Calculated properties

1. TaNb$_2$N$_3$ (space group Cmcm), Cmcm chemical order, 44% hetero-pairs: PBE DOS within ~0.4 eV of E$_F$ 0.195 states/eV per atom, energy relative to the ordered Amm2 structure -0.463 meV per atom
2. Pd$_3$Ni$_4$Ge$_4$Si (space group I4mm), (001)-plane biaxial strain: +2%, cell clamped out of plane: AM05 DOS within ~0.4 eV of E$_F$ 0.448 states/eV per atom
3. CrTiCN (space group Cm), (001)-plane biaxial strain: +3.6%, cell clamped out of plane: LDA DOS within ~0.4 eV of E$_F$ 0.411 states/eV per atom, maximum spin magnetic moment on a single atom 1.866 μ_B
4. MgCuZn$_4$O$_6$ (space group P3m1): PBE (remark: doubtful) DOS within ~0.4 eV of E$_F$ 0.247 states/eV per atom, degree of spin polarisation around E$_F$ -31.63 %
5. LiMoPO$_5$ (space group Pnma), -0.5% (100) biaxial strain: LDA DOS within ~0.4 eV of E$_F$ 0.270 states/eV per atom, degree of spin polarisation around E$_F$ 11.91 %, maximum spin magnetic moment on a single atom 0.767 μ_B, strain energy E$_s$ 0.533 meV per atom, average in-plane normal stress (+ tensile, − compressive) -1.658 GPa
6. Hf5ZrN6 (space group C2/m), -1% biaxial strain in the (001) plane: PBEsol DOS within ~0.4 eV of E$_F$ 0.293 states/eV per atom, strain energy E$_s$ 3.718 meV per atom, average in-plane normal stress (+ tensile, − compressive) -5.131 GPa
7. SrYMg4 (space group P63mc), on the lattice of SrCaMg4: PBEsol (remark: doubtful) DOS within ~0.4 eV of E$_F$ 0.948 states/eV per atom
8. Ti8Mo4CN3 (space group P-3m1), at 12 GPa: r²SCAN DOS within ~0.4 eV of E$_F$ 0.782 states/eV per atom
9. NbWO$_5$ (space group Pmc2$_1$): PBEsol DOS within ~0.4 eV of E$_F$ 0.283 states/eV per atom
10. NbPCl (space group P$\bar{6}$m2), at a pressure of 1.5 GPa: r²SCAN DOS within ~0.4 eV of E$_F$ 0.589 states/eV per atom
11. TaNb$_5$N$_6$ (space group Cm), -1.5% (001) biaxial strain: PBE DOS within ~0.4 eV of E$_F$ 0.203 states/eV per atom, strain energy E$_s$ 10.42 meV per atom, average in-plane normal stress (+ tensile, − compressive) -10.22 GPa
12. TaNbW$_2$S$_8$ (space group Pmm2), +4.5% (010) biaxial strain: LDA (remark: doubtful) DOS within ~0.4 eV of E$_F$ 0.394 states/eV per atom
13. Ti$_3$CrMo$_2$N$_6$ (space group P$\bar{6}$), +1.5% (0001) biaxial strain: PBEsol DOS within ~0.4 eV of E$_F$ 0.319 states/eV per atom, degree of spin polarisation around E$_F$ 23.06 %, maximum spin magnetic moment on a single atom 0.598 μ_B, strain energy E$_s$ 8.339 meV per atom, average in-plane normal stress (+ tensile, − compressive) 9.035 GPa
14. TaW$_2$CN$_2$ (space group P3m1), at a pressure of 2 GPa: r²SCAN DOS within ~0.4 eV of E$_F$ 0.477 states/eV per atom
15. Pd$_2$Pt$_6$GeSi$_7$ (space group Pm), fixed Pd$_2$Ni$_6$GeSi$_7$ cell: r²SCAN DOS within ~0.4 eV of E$_F$ 0.214 states/eV per atom
16. B$_6$N$_5$Sb (space group Cm): r2SCAN+D3(BJ) DOS within ~0.4 eV of E$_F$ 0.072 states/eV per atom